Simulation summary

Q: What does hybrid DFT (HSE06) give for neutral v(Zr) in ZrWN (space group P4/nmm, No. 129) (24 atoms per supercell, pure elements as reference) (remark: doubtful: it includes the strain energy of another functional's geometry)?
A: The ΔE_f is 2.27 eV.

Q: What does hybrid DFT (HSE06) give for neutral Cu(Pt) in PtPd6Cu (space group P4/mmm, No. 123) (32 atoms per supercell, pure elements as reference) (remark: doubtful: it includes the strain energy of another functional's geometry)?
A: The ΔE_f is -0.55 eV.

Q: What does MACE-MPA-0 (machine-learned potential) give for neutral v(Al) (site 1 of 4) in Al7PSb6 (space group I-4m2, No. 119) (28 atoms per supercell, pure elements as reference)?
A: The ΔE_f is 1.81 eV.

Q: What does AM05 give for a neutral Mg interstitial in Mg4Pd2Sn5 (space group P2/m) (33-atom cell, from the pure elements) (remark: doubtful: it includes the strain energy of another functional's geometry)?
A: The ΔE_f is 0.71 eV.

Task: estimate the DFT (PBEsol) result for a neutral Cu interstitial in K4HClBr2 (space group P2/m) (32-atom cell, from the pure elements).
Answer: ΔE_f 2.31 eV

Q: What does PET-MAD-S 1.6 (machine-learned potential) give for neutral v(Sn) in AgSnF6 (space group P-1, No. 2) (32 atoms per supercell, pure elements as reference)?
A: The ΔE_f is 12.04 eV.

Task: estimate the DFT-LDA result for neutral v(Ga) (site 2 of 7) in InGa7TeSe7 (space group P3m1, No. 156) (48 atoms per supercell, pure elements as reference) (remark: doubtful: it includes the strain energy of another functional's geometry).
Answer: ΔE_f 2.47 eV

Task: estimate the DFT (r2SCAN) result for a neutral Nb-on-Fe antisite (next to 6 Fe, 4 Nb and 2 Y) in YNb3Fe8 (space group P3m1) (36-atom cell, from the pure elements).
Answer: ΔE_f 0.65 eV

Q: What does DFT (r2SCAN) give for neutral v(In) in U2Rh2In (space group P4/mbm, No. 127) (30 atoms per supercell, pure elements as reference) (remark: doubtful: it includes the strain energy of another functional's geometry)?
A: The ΔE_f is 2.38 eV.

Q: What does MACE-MPA-0 (machine-learned potential) give for neutral v(Rb) in RbAgBr3 (space group I4/m, No. 87) (30 atoms per supercell, pure elements as reference)?
A: The ΔE_f is 4.17 eV.

Q: What does MACE-MPA-0 (machine-learned potential) give for neutral Al(Cu) in Ni3CuAl4 (space group Im-3m, No. 229) (32 atoms per supercell, pure elements as reference)?
A: The ΔE_f is 1.25 eV.

Task: estimate the r²SCAN+D3(BJ)-ATM result for neutral v(O) (next to 6 La) in La3Y2LuO9 (space group P3m1, No. 156) (45 atoms per supercell, pure elements as reference).
Answer: ΔE_f 6.92 eV